Si(100)-(2×1) with 0.5 ML NH2 and 0.5 ML H (one of each on every dimer, NH2 all on one side of the row), band of the Si-H stretch of SiH bonded to three Si (one mode per cell) at the reacting site after the step N-H* + Hf(NEtMe)4 → N-Hf(NEtMe)3* + HNEtMe, simulation cell of 1.2 nm² by rev-vdW-DF2 (remark: the product may have lower forms) → wave number (harmonic) 2102 cm⁻¹
amorphous SiO2 with 4.1 OH per nm², band of the antisymmetric Si-O stretch of O bonded to two Si (mixed with the Si-O stretch of OH bonded to Si; bend of OH bonded to Si; the lower in wavenumber of 2 such; 2 modes per cell) at the reacting site after the step O-H* + O-Si(nPr)Cl2* → (O)2Si(nPr)Cl* + HCl (earlier: Si(nPr)Cl3 binds at O-H and loses Cl as HCl), 1.5 nm² cell by GGA-PBEsol (remark: not checked against measurements; one small patch, and a learned potential made the glass; the product may have lower forms) → infrared band strength per cell for out-of-plane polarisation 73 km/mol
cubic Y2O3, germanium-hydrogen pair (Ge_Y–H_i), charge -1, spin 1/2, on the Y site with 6 O at a mean 2.28 Å, about C1 symmetry, nucleus: O with 1 Ge at 1.92 Å and 3 Y at 2.23 to 2.39 Å, 1.92 Å from the atom with the most spin by PBEsol on HSE06 geometries (remark: this charge is never the stable one) → a_iso(¹⁷O) 0.10 MHz, electron–nuclear dipolar coupling constant T for ¹⁷O (A∥ = A_iso + 2T) -7.66 MHz, oxygen-17 quadrupole coupling constant (QCC) -2.11 MHz, net spin within the atom's Voronoi cell 0.055 electrons
InMe3 adsorbed on AlN(0001), with three F for every four top Al atoms, coverage 1.00 per nm², reacted: split into InC2H6 (on Al and F) and CH3 (on Al), 1 In-C bond opened by r²SCAN+rVV10 (remark: not checked against measurements; the slab has an unscreened polarization field; other products may be lower) → energy of reactive adsorption from the gas phase, negative for exothermic adsorption -3.45 eV
bare wurtzite ZnO(10-10), ordered monolayer of the sulfonic acid C10H5F17O3S (R-SO3H → RSO3* + H*, R = 1H,1H,2H,2H-perfluorodecyl, H* on a surface anion), 2.98 molecules per nm², 1 per cell by rev-vdW-DF2 (remark: this kind of calculation missed its lab check; such tilts were far too large) → tail-group tilt (from surface normal) 41 degrees
SiHCl2* dissociation to SiCl2* and H* on NiSi(010) with mixed Ni/Si termination (indexed with b < a < c) by harmonic transition-state theory on optB88-vdW//rev-vdW-DF2 (remark: the same calculation in rev-vdW-DF2 missed its lab check on barriers) → log10 of the forward rate constant in s⁻¹ at 200 °C 9.0, log10 of the forward rate constant in s⁻¹ at 300 °C 9.8, log10 of the forward rate constant in s⁻¹ at 400 °C 10.4, log₁₀(k_−1/s⁻¹), reverse step, per site with θ = 1 for each reacting adsorbate, T = 300 °C 4.2
hydroxylated monoclinic ZrO2(001), with 7.5 bridging OH per nm², band of the Zr-O stretch of OH bonded to two Zr (mixed with the bend of OH bonded to two Zr; one mode per cell) at the reacting site after the step O-H* + MoO2Cl2 → O-MoO2Cl* + HCl, 1.1 nm² cell by GGA-PBEsol (remark: not checked against measurements; the product may have lower forms; less sure, as it couples to atoms that were held) → infrared band strength per cell for out-of-plane polarisation 6.4 km/mol
hydroxylated hexagonal La2O3(0001) surface at a coverage of 10.0 OH nm⁻², surface O atom (bonded to 3 La, and to Zr of the adsorbate; 0.9 Å below the adsorbate-free surface's top heavy atom) beside the adsorbed product of the step O-H* + ZrCl4 → O-ZrCl3* + HCl, areal coverage of 0.83 per square nanometer by r²SCAN ΔSCF on r²SCAN+rVV10 geometries (remark: its lab check passed, but had no case like this; one of several forms of this termination; the surface is metastable, as it has a lower form; the substrate's O line converged slowly; the product may have lower forms) → initial-state part of BE(O 1s) − BE(substrate O 1s) 0.81 eV